Calculated properties

* CsRbLi2Cd2Te4 (C222): MS-PBEl energy of mixing from CsLiCdTe2 and RbLiCdTe2 in the I-4m2 structure 1.562 meV/atom